Task: estimate the r2SCAN+rVV10 result for the band of the O-H stretch of weakly hydrogen-bonded OH bonded to Si (the lower in wavenumber of 2 such; 3 modes per cell) at the reacting site before the step O-SiMe3* + BCl3 → O-BCl2* + SiMe3Cl (earlier: SiMe3(NMe2) binds at O-H and loses NMe2 as HNMe2) on alpha-cristobalite SiO₂ (101) surface carrying 4.9 × 10¹⁴ single silanols/cm² (1.6 nm² cell).
Answer: mean bond length ⟨r⟩ of the stretching bonds 0.968 Å, longitudinal interatomic force constant (Cartesian IFC) of the bond 47.0 eV/Å² and H-bond length d(H···O) 2.31 Å